formula; symmetry; case; theory; remark; result
rutile tin dioxide; P42/mnm, #136; Ru dopant on a Sn site, charge +1, spin 3/2, about D2h symmetry, nucleus: O with 3 Sn at 2.06 to 2.07 Å, 4.25 Å from the atom with the most spin, mean of 8 alike; HSE06; -; "principal component of A(¹⁷O) with the smallest absolute value -0.01 MHz; intermediate-magnitude principal value of the ¹⁷O hyperfine tensor -0.08 MHz; ¹⁷O principal hyperfine coupling constant (largest in magnitude) -0.92 MHz; core-polarization contribution to the ¹⁷O isotropic hyperfine coupling constant 0.15 MHz"
gaseous RhCl4; -; name: rhodium tetrachloride; G0W0@ωB97X-D3(BJ)//ωB97X-D3(BJ); not checked against measurements; "electron binding energy of occupied level 13, numbered downward from the highest with degenerate levels taken together 14.9 eV; electron binding energy of occupied level 14, numbered downward from the highest with degenerate levels taken together 14.9 eV; electron binding energy of occupied level 15, numbered downward from the highest with degenerate levels taken together 15.2 eV; electron binding energy of occupied level 16, numbered downward from the highest with degenerate levels taken together 15.2 eV; electron binding energy of occupied level 17, numbered downward from the highest with degenerate levels taken together 25.1 eV; electron binding energy of occupied level 18, numbered downward from the highest with degenerate levels taken together 25.5 eV"
a-In-Ga-O (cation ratio In:Ga = 2:1); -; "Ga atom (bonded to 5 O; 3.33 Å from the defect) at an O vacancy holding one H (charge +1; as H on metal; the missing O was bonded to 1 In and 2 Ga; nearest metals In at 1.6 Å, Ga at 1.9 Å, Ga at 3.2 Å, In at 3.2 Å and Ga at 3.3 Å)"; r2SCAN; "such values missed their lab check; a learned potential made the glass; includes a lasting rearrangement of the glass"; "⁷¹Ga quadrupole coupling C_Q (eQV_zz/h) -17.4 MHz; η_Q 0.49"
thermal ALD of Pt on Pt(111) from Pt(acac)2, then N2H4; -; doses: 10 Pa for 2 s then 100 Pa for 10 s, with 5 s purges, acac: acetylacetonate; a mean-field microkinetic model on rev-vdW-DF2 (worse than guessing on published processes); "this model missed its lab check; the model has no sink for the precursor's carbon, so any that stays limits growth; no sign that the precursor is stable; the precursor may go on decomposing, so the real window may end far lower; the film may be impure"; maximum ALD window temperature in a 50–400 °C scan 400 °C
rock-salt magnesium oxide; -; Ti dopant on a Mg site, charge state +1, 1 unpaired electron, free-carrier scattering neglected, defect concentration 1 × 10²⁰ cm⁻³; PBEsol (partly with r2SCAN force constants) + T-matrix and Boltzmann transport; "the same calculation in r2SCAN missed its lab check on dopants that give free carriers; the defect's scattering is probably a little low; leaves out scattering by the defect's spin or reorientation; sensitive to a small gap between the defect's levels"; "lattice contribution to the thermal conductivity at 200 K 73.5 W/m-K; lattice contribution to the thermal conductivity at 400 K 35.4 W/m-K; lattice contribution to the thermal conductivity at 600 K 22.6 W/m-K"
hydroxylated monoclinic HfO2(-111), with 2.3 terminal OH and 2.3 bridging OH per nm²; -; "surface Hf atom (bonded to 6 O, and to O of the adsorbate; 1.5 Å below the adsorbate-free surface's top heavy atom) beside the adsorbed product of the step O-H* + O-MoO2Cl* → (O)2MoO2* + HCl (earlier: MoO2Cl2 binds at O-H and loses Cl as HCl), coverage 0.76 per nm²"; r2SCAN ΔSCF on r2SCAN+rVV10 geometries; "its lab check passed, but had no case like this; the product may have lower forms; less sure for a transition metal in a compound"; "Hf 4f7/2 BE shift from the substrate signal 0.07 eV; initial-state contribution to the Hf 4f7/2 core-level shift relative to the substrate peak -0.04 eV; final-state component of the Hf 4f7/2 CLS (referenced to the substrate line) 0.11 eV"
clean β-Ga2O3(010); -; ordered monolayer of the thiol C12H26S (R-SH → RS* + H*, R = dodecyl, H* on a surface anion), 3-molecule cell, 4.37 molecules/nm²; optB88-vdW on rev-vdW-DF2 geometries; "this kind of calculation missed its lab check; such changes were mostly too negative; includes a rearrangement of the surface"; ΔWF upon coating (vacuum-level offset, band bending not included) -2.13 eV
the reaction Ir(EtCp)(CO)2* → Ir(EtCp)(CO)* + CO* on Ir(111) precovered with 5.6 NH per nm²; -; 1.61 nm² cell; harmonic transition-state theory on rev-vdW-DF2; "this method missed its lab check on clean surfaces' barriers; the layer has a lower arrangement that the search missed; the barrier may be too high, as the path starts above the reactants' lowest state; the layer rearranges into a higher form than its reference, and a lower one may exist; the search may have missed a lower arrangement of the layer; may be too fast, as any rise to the separated fragments isn't counted"; decadic logarithm of the reactive sticking coefficient at 300 °C in the absence of blocking by the layer 0.0
bare Ta(110); -; ordered monolayer of the alkyne C8H6 (R-C≡CH → RCC* + ½ H2, R = phenyl), 5.21 molecules per nm², 2 per cell; rev-vdW-DF2; not checked against measurements; "average reaction energy per adsorbate (uncoated surface and gas as reference, negative = favourable) -3.81 eV; SAM formation energy per area vs the unfunctionalized surface and gas-phase precursor (favorable when negative) -19.9 eV/nm²; substrate workfunction (WF) before SAM deposition 5.00 eV"
polar orthorhombic (Pca21) Hf0.5Zr0.5O2 with Al on 6.25% of the cation sites and W on 3.12% of the cation sites; -; stress-free, one quasi-random Zr15Hf14Al2WO64 cell, lowest unconstrained path found for polarization reversal in 32 formula units; r2SCAN; "not checked against measurements; may be too low; the saddle is unconfirmed"; transition-state energy for polarization switching, relative to the initial polar state 10.4 meV per formula unit
bilayer of GaSe-type Ga2SSe (S-Ga-Ga-Se from the bottom) on PtSe2 in AbC AbbA stacking; -; stacking order: bottom → top, anions: uppercase, in-plane lattices: strained to match; r2SCAN+rVV10; not checked against measurements; "VB maximum position w.r.t. the vacuum above the slab (at 0.21 of the Γ→K segment) -5.484 eV; fraction of the VBM probability density in layer 1 from the bottom 72 %; fraction of the VBM probability density in layer 2 from the bottom 28 %; conduction band minimum (CBM) relative to the top-side vacuum level, at 0.48 of the way from Γ to M -3.996 eV; CBM weight on layer 1 from the bottom 96 %; CBM weight on layer 2 from the bottom 4 %"
(0001) face of β-Si3N4 bearing 6.0 NH2 and 6.0 NH per 100 Å²; -; "reaction N-SiMe(NMe2)2* + NH3 → N-SiMe(NH2)(NMe2)* + HNMe2 (co-reactant's ligand exchange; following N-H* + SiMe(NMe2)3 → N-SiMe(NMe2)2* + HNMe2; the grafted Si is bonded to one NH of the surface), computational cell spanning 1.50 nm^2"; RPBE//r2SCAN+rVV10; not checked against measurements; "ΔE_ads of the pre-reaction complex (negative when bound) -0.03 eV; ΔE_rxn (separated reactants → separated products) -0.44 eV; net energy change for adsorption plus surface reaction, starting from separated reactants and excluding product desorption -0.35 eV; desorption energy of the gas-phase product -0.09 eV"